We ran r2SCAN+SOC on negative charge carriers (e⁻) in Tl(acac) (Iba2) and found that its peak τ-scaled power factor σS²/τ at room temperature is 6.0 ×10¹⁰ W/(m K² s), its peak τ-scaled power factor σS²/τ at 600 K is 12 ×10¹⁰ W/(m K² s) and its peak τ-scaled power factor σS²/τ at 900 K is 14 ×10¹⁰ W/(m K² s).
We ran r2SCAN+SOC on negative charge carriers (e⁻) in calcium scandium oxide (Pnma) and found that its peak τ-scaled power factor σS²/τ at room temperature is 5.0 ×10¹⁰ W/(m K² s), its peak τ-scaled power factor σS²/τ at 600 K is 13 ×10¹⁰ W/(m K² s) and its peak τ-scaled power factor σS²/τ at 900 K is 22 ×10¹⁰ W/(m K² s).
When negative charge carriers (e⁻) in C18H12N6O4Zn (C2) is calculated with r2SCAN+SOC (remark: The electrons are so heavy that they may hop rather than move in bands, which the calculation assumes), the peak τ-scaled power factor σS²/τ at room temperature is 4.0 ×10¹⁰ W/(m K² s), the peak τ-scaled power factor σS²/τ at 600 K is 3.5 ×10¹⁰ W/(m K² s) and the peak τ-scaled power factor σS²/τ at 900 K is 3.1 ×10¹⁰ W/(m K² s).
We ran HSE06+SOC on holes in Ag4CdSi2S7 (Cc) and found that its peak τ-scaled power factor σS²/τ at room temperature is 6.6 ×10¹⁰ W/(m K² s), its peak τ-scaled power factor σS²/τ at 600 K is 9.8 ×10¹⁰ W/(m K² s) and its peak τ-scaled power factor σS²/τ at 900 K is 11 ×10¹⁰ W/(m K² s).
We ran r2SCAN+SOC on negative charge carriers (e⁻) in keatite (silicon(IV) oxide) (P4_32_12) and found that its peak τ-scaled power factor σS²/τ at room temperature is 3.0 ×10¹⁰ W/(m K² s), its peak τ-scaled power factor σS²/τ at 600 K is 8.5 ×10¹⁰ W/(m K² s) and its peak τ-scaled power factor σS²/τ at 900 K is 16 ×10¹⁰ W/(m K² s).
We ran r2SCAN+SOC on negative charge carriers (e⁻) in Ca3Si9B36C (R3m) and found that its peak τ-scaled power factor σS²/τ at room temperature is 5.3 ×10¹⁰ W/(m K² s), its peak τ-scaled power factor σS²/τ at 600 K is 13 ×10¹⁰ W/(m K² s) and its peak τ-scaled power factor σS²/τ at 900 K is 22 ×10¹⁰ W/(m K² s).
We ran HSE06+SOC on negative charge carriers (e⁻) in thallium monobromide (Cmcm) and found that its peak τ-scaled power factor σS²/τ at room temperature is 8.5 ×10¹⁰ W/(m K² s), its peak τ-scaled power factor σS²/τ at 600 K is 23 ×10¹⁰ W/(m K² s) and its peak τ-scaled power factor σS²/τ at 900 K is 41 ×10¹⁰ W/(m K² s).
When holes in hexagonal WC (P-6m2) is calculated with r2SCAN+SOC (remark: The undoped crystal's own electrons and holes change the coefficient by 10 μV/K or more up to 10²¹ per cm³ at 300 K, up to 10²¹ at 600 K and up to 10²¹ at 900 K, and the second set's often at heavier doping and lower temperature too. Those values hang on the overlap, and on giving electrons and holes the same relaxation time. r2SCAN can close a real gap. HSE06 gives these bands no gap), the peak τ-scaled power factor σS²/τ at room temperature is 3.0 ×10¹⁰ W/(m K² s), the peak τ-scaled power factor σS²/τ at 600 K is 11 ×10¹⁰ W/(m K² s) and the peak τ-scaled power factor σS²/τ at 900 K is 23 ×10¹⁰ W/(m K² s).
When valence-band holes in ordered BaSe0.2S0.8 (Immm) is calculated with r2SCAN+SOC, the peak τ-scaled power factor σS²/τ at room temperature is 17 ×10¹⁰ W/(m K² s), the peak τ-scaled power factor σS²/τ at 600 K is 33 ×10¹⁰ W/(m K² s) and the peak τ-scaled power factor σS²/τ at 900 K is 49 ×10¹⁰ W/(m K² s).
When valence-band holes in Bi3SbTe6 (R-3m) is calculated with HSE06+SOC, the peak τ-scaled power factor σS²/τ at room temperature is 17 ×10¹⁰ W/(m K² s), the peak τ-scaled power factor σS²/τ at 600 K is 33 ×10¹⁰ W/(m K² s) and the peak τ-scaled power factor σS²/τ at 900 K is 44 ×10¹⁰ W/(m K² s).
We ran HSE06+SOC on negative charge carriers (e⁻) in ScY3O6 (Cmc2_1) and found that its peak τ-scaled power factor σS²/τ at room temperature is 8.3 ×10¹⁰ W/(m K² s), its peak τ-scaled power factor σS²/τ at 600 K is 14 ×10¹⁰ W/(m K² s) and its peak τ-scaled power factor σS²/τ at 900 K is 17 ×10¹⁰ W/(m K² s).
When holes in MgCdSe2 (P-4m2) is calculated with HSE06+SOC, the peak τ-scaled power factor σS²/τ at room temperature is 8.5 ×10¹⁰ W/(m K² s), the peak τ-scaled power factor σS²/τ at 600 K is 29 ×10¹⁰ W/(m K² s) and the peak τ-scaled power factor σS²/τ at 900 K is 55 ×10¹⁰ W/(m K² s).
When holes in CaIn2P2 (P63/mmc) is calculated with r2SCAN+SOC (remark: The undoped crystal's own electrons and holes change the coefficient by 10 μV/K or more up to 10¹⁸ per cm³ at 900 K, and the second set's often at heavier doping and lower temperature too. Those values hang on the gap, and on giving electrons and holes the same relaxation time. r2SCAN usually makes a gap too narrow. HSE06 gives these bands a gap of 1.12 eV), the peak τ-scaled power factor σS²/τ at room temperature is 3.7 ×10¹⁰ W/(m K² s), the peak τ-scaled power factor σS²/τ at 600 K is 9.0 ×10¹⁰ W/(m K² s) and the peak τ-scaled power factor σS²/τ at 900 K is 14 ×10¹⁰ W/(m K² s).
When electrons in Mg4Se3S (R3m) is calculated with r2SCAN+SOC, the peak τ-scaled power factor σS²/τ at room temperature is 4.5 ×10¹⁰ W/(m K² s), the peak τ-scaled power factor σS²/τ at 600 K is 15 ×10¹⁰ W/(m K² s) and the peak τ-scaled power factor σS²/τ at 900 K is 30 ×10¹⁰ W/(m K² s).
We ran r2SCAN+SOC on negative charge carriers (e⁻) in Y4N2Te2Se (C2/m) (remark: The undoped crystal's own electrons and holes change the coefficient by 10 μV/K or more up to 10¹⁸ per cm³ at 600 K and up to 10¹⁹ at 900 K, and the second set's often at heavier doping and lower temperature too. Those values hang on the gap, and on giving electrons and holes the same relaxation time. r2SCAN usually makes a gap too narrow. HSE06 gives these bands a gap of 1.05 eV) and found that its peak τ-scaled power factor σS²/τ at room temperature is 13 ×10¹⁰ W/(m K² s), its peak τ-scaled power factor σS²/τ at 600 K is 25 ×10¹⁰ W/(m K² s) and its peak τ-scaled power factor σS²/τ at 900 K is 32 ×10¹⁰ W/(m K² s).
When holes in Hg2CdSeS2 (Cmc21) is calculated with r2SCAN+SOC (remark: The undoped crystal's own electrons and holes change the coefficient by 10 μV/K or more up to 10¹⁹ per cm³ at 600 K and up to 10²⁰ at 900 K, and the second set's often at heavier doping and lower temperature too. Those values, of which some even have their sign reversed, hang on the gap, and on giving electrons and holes the same relaxation time. r2SCAN usually makes a gap too narrow. HSE06 gives these bands a gap of 0.79 eV), the peak τ-scaled power factor σS²/τ at room temperature is 9.0 ×10¹⁰ W/(m K² s), the peak τ-scaled power factor σS²/τ at 600 K is 28 ×10¹⁰ W/(m K² s) and the peak τ-scaled power factor σS²/τ at 900 K is 48 ×10¹⁰ W/(m K² s).
We ran HSE06+SOC on holes in CdZnTe2 (R3m) and found that its peak τ-scaled power factor σS²/τ at room temperature is 5.1 ×10¹⁰ W/(m K² s), its peak τ-scaled power factor σS²/τ at 600 K is 16 ×10¹⁰ W/(m K² s) and its peak τ-scaled power factor σS²/τ at 900 K is 29 ×10¹⁰ W/(m K² s).
We ran HSE06+SOC on negative charge carriers (e⁻) in ordered Cd0.5Zn0.5GeP2 (I-4) and found that its peak τ-scaled power factor σS²/τ at room temperature is 16 ×10¹⁰ W/(m K² s), its peak τ-scaled power factor σS²/τ at 600 K is 55 ×10¹⁰ W/(m K² s) and its peak τ-scaled power factor σS²/τ at 900 K is 93 ×10¹⁰ W/(m K² s).
We ran HSE06+SOC on negative charge carriers (e⁻) in InPt5P (P4/mmm) and found that its peak τ-scaled power factor σS²/τ at room temperature is 0.26 ×10¹⁰ W/(m K² s), its peak τ-scaled power factor σS²/τ at 600 K is 1.4 ×10¹⁰ W/(m K² s) and its peak τ-scaled power factor σS²/τ at 900 K is 4.0 ×10¹⁰ W/(m K² s).
When negative charge carriers (e⁻) in Zn4O3S (I-42m) is calculated with r2SCAN+SOC, the peak τ-scaled power factor σS²/τ at room temperature is 1.7 ×10¹⁰ W/(m K² s), the peak τ-scaled power factor σS²/τ at 600 K is 4.7 ×10¹⁰ W/(m K² s) and the peak τ-scaled power factor σS²/τ at 900 K is 8.6 ×10¹⁰ W/(m K² s).
We ran r2SCAN+SOC on electrons in BiTa2O6F (Imma) and found that its peak τ-scaled power factor σS²/τ at room temperature is 6.2 ×10¹⁰ W/(m K² s), its peak τ-scaled power factor σS²/τ at 600 K is 16 ×10¹⁰ W/(m K² s) and its peak τ-scaled power factor σS²/τ at 900 K is 25 ×10¹⁰ W/(m K² s).
We ran r2SCAN+SOC on negative charge carriers (e⁻) in NdRbSe2 (R-3m) and found that its peak τ-scaled power factor σS²/τ at room temperature is 12 ×10¹⁰ W/(m K² s), its peak τ-scaled power factor σS²/τ at 600 K is 33 ×10¹⁰ W/(m K² s) and its peak τ-scaled power factor σS²/τ at 900 K is 59 ×10¹⁰ W/(m K² s).
When valence-band holes in ordered W0.5Mo0.5S2 (P-6m2) is calculated with r2SCAN+SOC (remark: The undoped crystal's own electrons and holes change the coefficient by 10 μV/K or more up to 10¹⁸ per cm³ at 900 K, and the second set's often at heavier doping and lower temperature too. Those values hang on the gap, and on giving electrons and holes the same relaxation time. r2SCAN usually makes a gap too narrow. HSE06 gives these bands a gap of 1.34 eV), the peak τ-scaled power factor σS²/τ at room temperature is 3.6 ×10¹⁰ W/(m K² s), the peak τ-scaled power factor σS²/τ at 600 K is 11 ×10¹⁰ W/(m K² s) and the peak τ-scaled power factor σS²/τ at 900 K is 22 ×10¹⁰ W/(m K² s).
We ran HSE06+SOC on negative charge carriers (e⁻) in ordered MgSnAs0.5P1.5 (C2) and found that its maximum PF/τ at room temperature with a Seebeck coefficient of at least 100 μV/K in magnitude is 1.5 ×10¹⁰ W/(m K² s).